DFT results

hexagonal GaAuCr4C2 (No. 187), neutral Cr vacancy (site 2 of 2), 32-atom cell; PBEsol; DOS near E_F (about ±0.4 eV) 0.875 states/eV per atom; spin polarization near the Fermi level 2.66 %; M_tot per cell 1.063 μ_B; maximum spin magnetic moment on a single atom 0.463 μ_B
AlV2C MAX phase; LDA; DOS near E_F (about ±0.4 eV) 0.551 states/eV per atom
trigonal Nb2C (No. 164); PBEsol; DOS near E_F (about ±0.4 eV) 0.518 states/eV per atom
trigonal In3Co2Zr3 (No. 157), neutral Co vacancy, 24-atom cell; HSE06; DOS near E_F (about ±0.4 eV) 0.435 states/eV per atom
hexagonal Sn5Cu6Au (No. 187); r2SCAN+rVV10; DOS near E_F (about ±0.4 eV) 0.349 states/eV per atom
tetragonal Co2SrPAs (No. 107); LDA; DOS near E_F (about ±0.4 eV) 0.790 states/eV per atom; spin polarization near the Fermi level 6.15 %; maximum spin magnetic moment on a single atom 0.182 μ_B
Ta2Nb4As3P3 (Cm), W substituting for Nb (site 1 of 4), 1 in 12; PBEsol; DOS near E_F (about ±0.4 eV) 0.259 states/eV per atom
hexagonal In3Pd2RuMg3 (No. 189); HISS; DOS near E_F (about ±0.4 eV) 0.274 states/eV per atom
rhombohedral Pt6Ba2BSb (No. 166), neutral Pt vacancy, 30-atom cell; PBEsol (remark: doubtful: it relaxed to a cell whose proportions differ from the given one's by over 8%); DOS near E_F (about ±0.4 eV) 0.419 states/eV per atom
tetragonal ZnIr3W2 (No. 123), neutral antisite W on the Zn sublattice, 24-atom cell; optPBE-vdW; DOS near E_F (about ±0.4 eV) 0.433 states/eV per atom
trigonal InAgNi2 (No. 164), Mg dopant on an In site (6-fold site), 1 in 9; r2SCAN+rVV10; DOS near E_F (about ±0.4 eV) 0.802 states/eV per atom
rhombohedral Sc4S (No. 166), N dopant on a S site, 1 in 7; HSE06; DOS near E_F (about ±0.4 eV) 0.925 states/eV per atom
tetragonal ZrY2N3 (No. 139), neutral O interstitial, 30-atom cell; r²SCAN; DOS near E_F (about ±0.4 eV) 0.135 states/eV per atom
Hf2Ti3Si4 (P21/c), Zr substituting for Hf, 1 in 8; PBEsol; DOS near E_F (about ±0.4 eV) 0.591 states/eV per atom
tetragonal AgAu5Sb (No. 123), neutral Sb vacancy, 28-atom cell; TM; DOS near E_F (about ±0.4 eV) 0.370 states/eV per atom
BaNi4O8 (R-3m), Mn substituting for Ni (site 1 of 2), 1 in 8; PBEsol (remark: doubtful: the cells may differ in a second way, such as a distortion that only some of them made, so their differences needn't come from the stated change); DOS near E_F (about ±0.4 eV) 0.512 states/eV per atom; spin polarization near the Fermi level 31.59 %
tetragonal AuLa2Sb4 (No. 115), Sn dopant on a Sb site (site 2 of 3), 25% Sn; r²SCAN; DOS near E_F (about ±0.4 eV) 0.512 states/eV per atom
triclinic Ga4Ca (No. 2); PBEsol; DOS near E_F (about ±0.4 eV) 0.225 states/eV per atom
tetragonal Al5NiTaTi (No. 123), Cd dopant on an Al site (next to 8 Al and 4 Ta), 1 in 20; PBEsol; DOS near E_F (about ±0.4 eV) 0.812 states/eV per atom; spin polarization near the Fermi level 1.35 %; maximum spin magnetic moment on a single atom 0.364 μ_B
rhombohedral In3VMg2S8 (No. 166); TM; DOS near E_F (about ±0.4 eV) 0.144 states/eV per atom; spin polarization near the Fermi level 99.05 %; maximum spin magnetic moment on a single atom 1.778 μ_B
SrFe2In3 (Cmcm); PBEsol (remark: not the ground state); DOS near E_F (about ±0.4 eV) 0.885 states/eV per atom; spin polarization near the Fermi level -45.91 %; maximum spin magnetic moment on a single atom 2.195 μ_B
orthorhombic Co2La5Te (No. 69), I dopant on a Te site, 1 in 4; HSE06; DOS near E_F (about ±0.4 eV) 0.730 states/eV per atom
CuVO3 (Im-3); PBEsol (remark: doubtful: the average over energy may be far from the value at the Fermi level itself, and can even change the other way); DOS near E_F (about ±0.4 eV) 0.542 states/eV per atom
trigonal RuZr6Te2 (No. 157), Cl dopant on a Te site, 1 in 6; HSE06; DOS near E_F (about ±0.4 eV) 0.565 states/eV per atom